Simulation summary

We ran r²SCAN+rVV10 on NaW2O2F9 (P2/c) and found that its electron occupation of the 5d subshell per tungsten atom is 2.9, its centre of gravity of the occupied W 5d states with respect to the top of the valence band is -3.76 eV, its electron occupation of the 2p subshell per oxygen atom is 4.5, its centre of gravity of the occupied O 2p states with respect to the top of the valence band is -0.97 eV, its electron occupation of the 2p subshell per fluorine atom is 5.5 and its centre of gravity of the occupied F 2p states with respect to the top of the valence band is -2.46 eV.
When Ti2TaGe2 (P4/mbm, no. 127) is calculated with DFT (r2SCAN), the absorptive part ε_2 of the interband dielectric function averaged from 800 to 2500 nm is 33.